Computed values

Crystal	Space group	Functional	Bulk modulus [GPa]
monoclinic MgHg2S3	Cc	PET-OMat-S (machine-learned potential)	51
tetragonal ordered Mg0.25Cd0.25Zn0.5Se	I-42m	r2SCAN	58